With binary-encounter-Bethe (BEB) theory on G0W0 levels//ωB97X-D3(BJ), we obtain for gaseous RuH2(PF3)2 (name: dihydridobis(trifluorophosphine)ruthenium) (remark: not checked against measurements) a peak value of the total electron ionisation cross-section Q_ion of 19.1 Å² and an electron ionization (EI) cross-section peak energy of 96 eV.

With binary-encounter-Bethe (BEB) theory on G0W0 levels//ωB97X-D3(BJ), we obtain for gaseous VMe (name: methylvanadium) (remark: not checked against measurements) a peak value of the total electron ionisation cross-section Q_ion of 8.96 Å² and an electron ionization (EI) cross-section peak energy of 66 eV.

With binary-encounter-Bethe (BEB) theory on G0W0 levels//ωB97X-D3(BJ), we obtain for gaseous SiCp (name: (cyclopentadienyl)silicon) (remark: this method missed its lab check) a peak value of the total electron ionisation cross-section Q_ion of 16.4 Å².

With binary-encounter-Bethe (BEB) theory on G0W0 levels//ωB97X-D3(BJ), we obtain for gaseous AsHBr (name: bromohydridoarsenic) (remark: this method missed its lab check) a peak value of the total electron ionisation cross-section Q_ion of 9.08 Å².

Calculations on gaseous GaBr3 (name: gallium tribromide) with binary-encounter-Bethe (BEB) theory on Hartree-Fock orbitals with an ωB97M-V threshold (remark: this method missed its lab check) yield a peak value of the total electron ionisation cross-section Q_ion of 13.8 Å².

With binary-encounter-Bethe (BEB) theory on G0W0 levels//ωB97X-D3(BJ), we obtain for gaseous WO2I (name: iododioxotungsten) (remark: not checked against measurements) a peak value of the total electron ionisation cross-section Q_ion of 12.5 Å² and an electron ionization (EI) cross-section peak energy of 73 eV.

With binary-encounter-Bethe (BEB) theory on G0W0 levels//ωB97X-D3(BJ), we obtain for gaseous YCl3(NHMe2) (name: trichloro(dimethylamine)yttrium) (remark: not checked against measurements) a peak value of the total electron ionisation cross-section Q_ion of 23.1 Å² and an electron ionization (EI) cross-section peak energy of 70 eV.

With binary-encounter-Bethe (BEB) theory on G0W0 levels//ωB97X-D3(BJ), we obtain for gaseous InMe3(OMe2) (name: (dimethyl ether)trimethylindium) (remark: this method missed its lab check) a peak value of the total electron ionisation cross-section Q_ion of 22.9 Å².

With binary-encounter-Bethe (BEB) theory on Hartree-Fock orbitals with an ωB97M-V threshold, we obtain for gaseous Sn(OH) (name: hydroxotin) (remark: this method missed its lab check) a peak value of the total electron ionisation cross-section Q_ion of 6.27 Å².

Calculations on gaseous BMe2(NCO) (name: (isocyanato)dimethylborane) with binary-encounter-Bethe (BEB) theory on G0W0 levels//ωB97X-D3(BJ) (remark: this method missed its lab check) yield a peak value of the total electron ionisation cross-section Q_ion of 12.6 Å².

Calculations on gaseous RhCl2Br (name: bromodichlororhodium) with binary-encounter-Bethe (BEB) theory on G0W0 levels//ωB97X-D3(BJ) (remark: not checked against measurements; a ground state's spin is unsure) yield a peak value of the total electron ionisation cross-section Q_ion of 16.7 Å² and an electron ionization (EI) cross-section peak energy of 70 eV.

Calculations on gaseous Sb(CF3)3 (name: tris(trifluoromethyl)antimony) with binary-encounter-Bethe (BEB) theory on Hartree-Fock orbitals with an ωB97M-V threshold (remark: this method missed its lab check) yield a peak value of the total electron ionisation cross-section Q_ion of 15.2 Å².

Calculations on gaseous BMeBr (name: bromo(methyl)boron) with binary-encounter-Bethe (BEB) theory on G0W0 levels//ωB97X-D3(BJ) (remark: this method missed its lab check) yield a peak value of the total electron ionisation cross-section Q_ion of 9.52 Å².

Calculations on gaseous GaCl3(SMe2) (name: trichloro(dimethyl sulfide)gallium) with binary-encounter-Bethe (BEB) theory on Hartree-Fock orbitals with an ωB97M-V threshold (remark: this method missed its lab check) yield a peak value of the total electron ionisation cross-section Q_ion of 20.2 Å².

With binary-encounter-Bethe (BEB) theory on G0W0 levels//ωB97X-D3(BJ), we obtain for gaseous SnBrI (name: bromoiodotin) (remark: this method missed its lab check) a peak value of the total electron ionisation cross-section Q_ion of 14.8 Å².

Calculations on gaseous c-C4F7 (name: heptafluorocyclobutyl radical) with binary-encounter-Bethe (BEB) theory on G0W0 levels//ωB97X-D3(BJ) (remark: this method missed its lab check) yield a peak value of the total electron ionisation cross-section Q_ion of 13.9 Å².

With binary-encounter-Bethe (BEB) theory on G0W0 levels//ωB97X-D3(BJ), we obtain for gaseous GaMe(hfac) (name: (hexafluoroacetylacetonato)(methyl)gallium) (remark: this method missed its lab check) a peak value of the total electron ionisation cross-section Q_ion of 24.2 Å².

With binary-encounter-Bethe (BEB) theory on Hartree-Fock orbitals with an ωB97M-V threshold, we obtain for gaseous GaH3(NHMe2) (name: (dimethylamine)trihydridogallium) (remark: this method missed its lab check) a peak value of the total electron ionisation cross-section Q_ion of 12.1 Å².

With binary-encounter-Bethe (BEB) theory on G0W0 levels//ωB97X-D3(BJ), we obtain for gaseous In(C5Me5) (name: (pentamethylcyclopentadienyl)indium) (remark: this method missed its lab check) a peak value of the total electron ionisation cross-section Q_ion of 32.2 Å².

Calculations on gaseous SeH(OiPr) (name: hydrido(isopropoxo)selenium) with binary-encounter-Bethe (BEB) theory on G0W0 levels//ωB97X-D3(BJ) (remark: this method missed its lab check) yield a peak value of the total electron ionisation cross-section Q_ion of 15.1 Å².

With binary-encounter-Bethe (BEB) theory on G0W0 levels//ωB97X-D3(BJ), we obtain for gaseous Rh(acac)(CO) (name: (acetylacetonato)(carbonyl)rhodium) (remark: not checked against measurements) a peak value of the total electron ionisation cross-section Q_ion of 26.2 Å² and an electron ionization (EI) cross-section peak energy of 80 eV.

With binary-encounter-Bethe (BEB) theory on G0W0 levels//ωB97X-D3(BJ), we obtain for gaseous HNO (name: nitroxyl) (remark: this method missed its lab check) a peak value of the total electron ionisation cross-section Q_ion of 3.60 Å².

Calculations on gaseous Sn(NMe2)4 (name: tetrakis(dimethylamido)tin (TDMASn)) with binary-encounter-Bethe (BEB) theory on Hartree-Fock orbitals with an ωB97M-V threshold (remark: this method missed its lab check) yield a peak value of the total electron ionisation cross-section Q_ion of 34.7 Å².

Calculations on gaseous La(NH2)3 (name: triamidolanthanum) with binary-encounter-Bethe (BEB) theory on G0W0 levels//ωB97X-D3(BJ) (remark: not checked against measurements) yield a peak value of the total electron ionisation cross-section Q_ion of 15.7 Å² and an electron ionization (EI) cross-section peak energy of 70 eV.